First-principles data

We ran RPBE at r²SCAN's lattice on F_i in cubic In2O3 (charge state 0, C1 symmetry) and found that its average distance between the defect F atom and 2 neighboring In atoms is 2.170 Å.